DFT results

amorphous Al2O3 with 7.2 OH per nm², WCl5 adsorbed on a full inhibitor layer of (dimethylamino)trimethylsilane (bound by SiMe3(NMe2) + H* → SiC3H9* + C2H7N; 2.7 per nm²), less one molecule per cell,, 1.11 nm² cell, gas at 10 Pa; transition-state theory on r2SCAN+rVV10 (remark: not checked against measurements; one patch of a glass that a learned potential made; the slab has a lower form; with estimated vibrations); log10(θ) at adsorption-desorption equilibrium for the intact molecule, 400 °C, reactions ignored: -3.4
uncovered (111) face of rhodium, O atom (in CO; bonded to C) of reacted Co(CO)3(NO) (split into C2CoNO3 (on Rh) and CO (on Rh)), surface coverage 1.01 nm⁻²; RPBE ΔSCF on r2SCAN+rVV10 geometries (remark: not checked against measurements; other products may be lower); O 1s binding energy plus the adsorbate-free surface's work function minus the 1s binding energy of O bonded to C in gaseous Co(CO)3(NO): -4.54 eV
4H-SiC (space group P63mc), interstitial Ni; DD-RSH-CAM (remark: a lower state may be missing; less sure for a partly filled d or f shell; this method missed its lab check); charge-state transition level (+2/+1) referenced to the VBM: 1.39 eV; charge-state transition level (+2/+1) under the CBM: 1.94 eV; charge-state transition level (+1/0) referenced to the VBM: 1.67 eV; charge-state transition level (+1/0) under the CBM: 1.67 eV
reaction TaNBr* + H* → TaN* + HBr* on N-terminated ε-TaN(10-11); harmonic transition-state theory on r2SCAN+rVV10//rev-vdW-DF2 (remark: the same calculation in rev-vdW-DF2 missed its lab check on barriers; probably too high; only an estimate, as no saddle converged); log10 of the forward rate constant in s⁻¹ at 200 °C, per site at unit coverages: -21.8; log10 of the forward rate constant in s⁻¹ at 300 °C, per site at unit coverages: -15.5; log10 of the forward rate constant in s⁻¹ at 400 °C, per site at unit coverages: -11.1; log10(k_rev/s⁻¹) at 300 °C, per site at unit coverages: 10.1
isolated Li atom on free-standing Stone-Wales-defected graphene, transition-state structure for through-plane migration across the sheet; r2SCAN+rVV10 (remark: the spin state depends on the k-mesh); Hirshfeld magnetic moment of Li: 0.01 Bohr magnetons; total spin moment of the cell: 0 Bohr magnetons
unpassivated Mo(110) surface, reaction Cl* + H* → HCl (ligand's removal by adsorbed hydrogen; following HCl → Cl* + H*), cell cross-section 1.12 nm² parallel to the surface; RPBE//r2SCAN+rVV10 (remark: not checked against measurements); overall reaction energy, products separated: 2.19 eV
*AlI4 → *AlI3 + *I on theta-CuAl2(001) (Al-terminated); rev-vdW-DF2 (remark: this method missed its lab check; an adsorbate has partly split); reaction barrier measured from the adsorbed reactant: 0.12 eV
amorphous In-Ga-Zn-O (In:Ga:Zn = 2:1:3), O atom (bonded to 1 In, 1 Ga and 2 Zn at 1.87 to 2.15 Å), pristine, quenched model 2; r2SCAN with semicore states (remark: such values missed their lab check; a learned potential made the glass); electric quadrupole coupling constant C_Q of the O-17 nucleus: 2.18 MHz